Calculated properties

The (110) surface of K2Se5 (C2/m) (12.3 Å film) was studied in r2SCAN, where its theoretical Eg equals 1.41 eV.

PtTeSe3S (P1) was studied in B1WC, where its theoretical Eg equals 0.76 eV.

Within vdW-DF2, W2Pt3Pd (Pmm2) is found to have a theoretical Eg of 0.00 eV.

ZnAlAsSe (R3m) was studied in TASK, where its theoretical Eg equals 2.89 eV.